First-principles data

- USbBi (space group P4/nmm), +3.6% biaxial strain in the (001) plane: DFT (PBEsol) volume 28.7 Å³ per atom
- ordered Hf0.5Zr0.5Se3 (space group Pm, No. 6), on the lattice of HfZrS6: r²SCAN+D3(BJ) density of states within about 0.2 eV of the Fermi level 0.169 states/eV per atom